Calculations on the etch step (*O)2SiF2 + H2O(g) → (*O)SiF2(OH) + *OH (H2O breaking the Si-O back bond; once the site has reacted with 2 HF) on bare α-quartz SiO2(0001), closed by siloxane bridges (1.44 nm² supercell) with r2SCAN+rVV10 yield a ΔE_ZPE for the barrier measured from the adsorbed state of -0.05 eV, a ΔZPE of the transition state relative to the separated reactants of 0.01 eV, a ZPVE correction to the adsorption energy before reaction of 0.06 eV and a zero-point vibrational energy correction to the reaction energy, separated reactants to product of 0.08 eV.